Computed values

Within scalar-relativistic LDA, an isolated pair of neutral Rb and Pd atoms (lowest electronic state found, relative to the separate atoms) (remark: not checked against measurements) is found to have an interaction potential at an internuclear distance of 0.7 Å of 833.6 eV, an interaction potential at an internuclear distance of 0.8 Å of 509.7 eV, an interaction potential at an internuclear distance of 0.9 Å of 308.9 eV, an interaction potential at an internuclear distance of 1 Å of 188.1 eV, an interaction potential at an internuclear distance of 1.1 Å of 116.2 eV and an interaction potential at an internuclear distance of 1.2 Å of 72.60 eV.

Mo diffusion via vacancies in Mo (Im3̄m, cubic) (self-diffusion) was studied in RPBE on r2SCAN geometries (remark: not checked against measurements), where its barrier to long-range 3D migration equals 1.19 eV.

HfCuGe₂ (P4/nmm, tetragonal) (r2SCAN structure) was studied in r²SCAN, where its product of bulk resistivity and electron mean free path for current along a, with constant mean free path equals 11.8 ×10⁻¹⁶ Ω m², its ρ₀λ product along c (constant mean free path approximation) equals 20.7 ×10⁻¹⁶ Ω m² and its resistivity-mean free path product ρλ in the constant-λ approximation (from the orientationally averaged conductivity) equals 13.8 ×10⁻¹⁶ Ω m².

Within r2SCAN+rVV10, the reaction B-C + H2O → B-OH + H-C of one molecule with one B-C bond in amorphous SiBCN with 8 at.% H (Si₂₈B₂₄N₅₄C₈H₁₀ model) (at one 1.64 Å bond picked for a low transition state and for a low product, with the attacked B bonded to 1 N and 2 C, and the leaving C to 2 B and 2 Si at angles of 91°, 117° and 121° to the bond, before the molecule comes) (remark: the glass is a bond-switching model) is found to have a net Bader charge of the boron atom under attack of 1.93 e and a Bader charge of the leaving carbon of -2.56 e.

Within a collision-limit estimate on CCSD(T)//PBE0-D3(BJ), the gas-phase reaction InCl(OiPr)2 → InCl(OiPr) + OiPr (remark: not checked against measurements) is found to have an upper limit of log10 k∞ (k∞ in s⁻¹) at 200 °C of -13.6, an upper limit of log10 k∞ (k∞ in s⁻¹) at 300 °C of -7.7 and an upper limit of log10 k∞ (k∞ in s⁻¹) at 400 °C of -3.5.

The reaction N-H* + AlCl3 → N-AlCl2* + HCl (first ligand exchange) on α-cristobalite SiO2(101) with 4.9 NH2 per nm² (1.63 nm² cell) was studied in transition-state theory on ωB97M-V//r2SCAN+rVV10 (remark: r2SCAN+rVV10 missed its lab check on barriers; a higher saddle may lie on the way; the products lie above the transition state; the surface is metastable, as it has a lower form), where its log10(k/s⁻¹) from the adsorbed state at 100 °C equals -3.4, its log10(k/s⁻¹) from the adsorbed state at 200 °C equals -0.2, its log10(k/s⁻¹) from the adsorbed state at 300 °C equals 1.9 and its log10(k/s⁻¹) from the adsorbed state at 400 °C equals 3.3.

Within ωB97M-V//ωB97X-D3(BJ), the gas-phase reaction of Re(OH) with a free electron to produce Re and the OH⁻ anion (remark: not checked against measurements; includes a large, rough spin-orbit shift) is found to have a 0 K thermochemical threshold energy of 1.83 eV.

Within ωB97X-D3(BJ), the gas-phase conversion of SiH₃I to Si₂H₆ via silylation by SiH₄ with release of HI is found to have a Si-Si distance (new bond in the first product) of 2.33 Å, a Si-Si Mayer bond order (new bond in the first product) of 0.95, a reaction-centre Si charge in the first product by Hirshfeld partitioning of 0.20 e, a length of the newly formed H–I bond in the second product of 1.61 Å and a Mayer bond order of the new H-I bond in the second product of 0.99.

AlEt3 adsorbed on bare Si(100), with buckled dimers (p(2×2)) (coverage 0.85 per nm², intact) was studied in r2SCAN+rVV10 (remark: at best metastable, as a reacted form is lower in r2SCAN+rVV10), where its surface preparation energy (distortion to the adsorption geometry) equals 0.16 eV, its energy cost of distorting the adsorbate from its free geometry to its adsorbed geometry equals 0.58 eV, its adsorbate-slab interaction energy, excluding deformation energies equals -2.21 eV and its Ec^nl contribution to E_ads equals -0.51 eV.

the first transition state in the aqueous cleavage of the Si-Ge bond of SiH3-GeH3 (a cluster model of SiGe) by water (3 further explicit waters, in pure water, direct path with no adduct; at this point: Si-O forms, Si-Ge breaks and 2 H transfers) was studied in ωB97M-V/SMD//B3LYP-D4, where its Wiberg bond index (WBI) for the Si-Ge bond to the departing group equals 0.50, its q_IAO(central Si) equals 0.82 e, its partial charge on the leaving germanium from intrinsic atomic orbital analysis equals -0.17 e and its Si-O WBO (bond being formed) equals 0.51.

Within PBEsol ΔSCF on r2SCAN+rVV10 geometries, a C atom (bonded to 3 H and N; one of 2 alike) of gaseous 1-dimethylamino-2-methyl-2-propanol (Hdmamp) (isolated molecule) is found to have a C 1s CEBE (vs. vacuum, calibrated to one measured line) of 291.38 eV and a C 1s chemical shift referenced to the carbon atom bonded to 4 H in the free CH₄ molecule of 0.54 eV.

Within transition-state theory with Eckart tunneling on r2SCAN-D4//ωB97X-D3(BJ), the gas-phase reaction Al(CH3)3 + Si(OOH)(OSiH3)3 → Al(OOSi(OSiH3)3)(CH3)2 + CH4 (second reactant: a molecular model of a hydroperoxide; surface modeled: silica) (remark: not checked against measurements; another of the model's groups binds in the highest saddle, which may lie too low; overstated, as the saddle lies below the reactants) is found to have a base-10 logarithm of the limiting high-pressure rate constant k∞ in cm³ molecule⁻¹ s⁻¹ at 100 °C of -9.6, a base-10 logarithm of the limiting high-pressure rate constant k∞ in cm³ molecule⁻¹ s⁻¹ at 200 °C of -10.6, a base-10 logarithm of the limiting high-pressure rate constant k∞ in cm³ molecule⁻¹ s⁻¹ at 300 °C of -11.6 and a base-10 logarithm of the limiting high-pressure rate constant k∞ in cm³ molecule⁻¹ s⁻¹ at 400 °C of -12.2.